A (110) slab of BaIrIn₂ (Cmcm) (film 8.2 angstroms in thickness) was studied in DFT (LDA) (remark: doubtful: it includes the strain energy of another functional's geometry), where its surface energy equals 1.15 J/m2.